{"compound": "In3AlO6", "space_group": "R-3", "system": "temperature: 300, mass of: Al, mass: 127.6", "method": "Boltzmann equation in r2SCAN, with Al's mass set to 127.6", "coherence fraction κ_C/(κ_P + κ_C) at 300 K from r2SCAN BTE calculations with one element's mass modified [%]": 4.96, "four-phonon scattering fraction for heat-carrying modes at 300 K from the Boltzmann transport equation with r2SCAN and an altered atomic mass for one element [%]": 2.9, "mean free path Λ_50 at which the normalized cumulative κ_lat reaches 0.5 (r²SCAN BTE, one element's mass modified, T = 300 K) [nm]": 114.8, "κ_ph,a (300 K, r2SCAN BTE, modified mass for one atomic species) [W/mK]": 12.61, "κ_l,b (300 K, BTE, r2SCAN, mass substitution on one element) [W/mK]": 12.61, "c-axis lattice thermal conductivity at 300 K from the Boltzmann transport equation in r2SCAN with the atomic mass of one element altered [W/mK]": 10.80}